First-principles data

## wurtzite Si0.5Ge0.5 (10-10) surface, 16.9 Å film, hydrogen-capped
r2SCAN results
VBM depth below vacuum: 4.44 eV

## CuP2 (P21/c), (110) surface, 3.5 Å film
PBEsol results
VBM depth below vacuum: 4.88 eV

## cubic strontium difluoride (110) surface, 14.3 Å film
PBE results
VBM depth below vacuum: 6.45 eV
experiment: SrF2 (Fm-3m): ionisation energy = 10.96 eV (printed as work function, counted from valence band top)

## ordered AlP0.5As0.5 (110) surface (Pmn21), 10.2 Å film
PBE results
VBM depth below vacuum: 5.34 eV

## Al2O3 (R-3), (11-20) surface, 9.7 Å film
MS2 results
VBM depth below vacuum: 7.50 eV

## SnMgO2 (010) surface (P21/m), 3.5 Å film
PBEsol results
VBM depth below vacuum: 4.77 eV

## GaAlInAs3 (110) surface (C2221), 5.5 Å film
r2SCAN results
VBM depth below vacuum: 4.32 eV

## ordered InAs0.6Sb0.4 (11-20) surface (R3m), 4.4 Å film
PBE+D3(BJ) results
VBM depth below vacuum: 4.97 eV

## zinc-blende hafnium monocarbide (110) surface, 3.5 Å film
PBE results
VBM depth below vacuum: 3.75 eV

## TaAgS3 (110) surface (Cmcm), 13.2 Å film
rev-vdW-DF2 results
VBM depth below vacuum: 5.66 eV

## InCuSeS (010) surface (Cc), 11.9 Å film
HSEsol results
VBM depth below vacuum: 5.77 eV

## wurtzite boron nitride (11-20) surface, 3.8 Å film
PBE results
VBM depth below vacuum: 6.20 eV